Compound	Space group	Case	Functional	Remark	Result
Mg6ZnGa	I4/mmm, no. 139	-	DFT-r2SCAN	doubtful: the k-mesh, or the interpolation on it, may be too coarse	unit cell dimension a 4.564 Å; unit cell dimension c 15.68 Å
Ba2Cu3BiO6	P4/mmm, no. 123	neutral Cu-site vacancy (10-fold site), 48-atom supercell	PBEsol+DMFT	-	maximum PM-phase persistent d-shell moment 0.792 μB; largest instantaneous d-electron local moment 0.942 μB